First-principles data

MoSeTe, two-dimensional (2D) nanosheet by PBEsol => highest zone-centre vibration of the computed cell 326.5 cm⁻¹
W3Se4S2, two-dimensional (2D) nanosheet by Stillinger-Weber (force field) => highest zone-centre vibration of the computed cell 460.4 cm⁻¹
tetragonal BaCaH4Ge2O8 (I-4, no. 82) by MACE-MPA-0 (machine-learned potential) => highest zone-centre vibration of the computed cell 1360 cm⁻¹
orthorhombic MgCdZnTe3 (Imm2, no. 44) by PET-MAD-S 1.6 (machine-learned potential) => highest zone-centre vibration of the computed cell 278.2 cm⁻¹
orthorhombic Cs2Pb2Cl3IBr2 (Pmm2, no. 25) by MACE-MPA-0 (machine-learned potential) => highest zone-centre vibration of the computed cell 227.2 cm⁻¹
tetragonal ordered Al0.5In0.5N (P4/mmm, no. 123) by PBEsol => highest zone-centre vibration of the computed cell 629.2 cm⁻¹
cubic Ag8SO3 (F-43m, no. 216) by SevenNet-l3i5+D3(BJ) (machine-learned potential) => highest zone-centre vibration of the computed cell 505.2 cm⁻¹
tetragonal Ga4P2SbAs (I-4, no. 82) by r2SCAN+D3(BJ)-ATM => highest zone-centre vibration of the computed cell 366.2 cm⁻¹, energy of mixing from Ga2PAs and Ga2PSb in the I-42d structure 13.28 meV/atom
orthorhombic WNbVMoO10 (Pmm2, no. 25) by CHGNet 0.3.0 (machine-learned potential) => highest zone-centre vibration of the computed cell 811.3 cm⁻¹
cubic ordered Mg0.25Zn0.75O (Pm-3m, no. 221) by PBE => highest zone-centre vibration of the computed cell 455.8 cm⁻¹, energy of mixing from ZnO and MgO in the Fm-3m structure -4.057 meV/atom
rhombohedral BaSr2TiMoO8 (R3m, no. 160) by PET-MAD-S 1.6 (machine-learned potential) => highest zone-centre vibration of the computed cell 957.0 cm⁻¹
cubic ordered Si0.125Ge0.875 (P-43m, no. 215) by r²SCAN => highest zone-centre vibration of the computed cell 389.9 cm⁻¹, energy of mixing from Si and Ge in the Fd-3m structure 6.875 meV/atom
CuAg3In3Sn (Pmm2) by PET-OMat-S (machine-learned potential) => highest zone-centre vibration of the computed cell 155.6 cm⁻¹, energy of mixing from Cu4In3Sn and Ag4In3Sn in the Pmm2 structure 19.43 meV/atom
cubic ordered PbSe0.25S0.75 (Pm-3m, no. 221) by PBE => highest zone-centre vibration of the computed cell 101.9 cm⁻¹
Pb4Te3S (Pm-3m) by PBEsol => highest zone-centre vibration of the computed cell 93.54 cm⁻¹
monoclinic SnPbGe2Se4 (Pm, no. 6) by r2SCAN+rVV10 => highest zone-centre vibration of the computed cell 214.6 cm⁻¹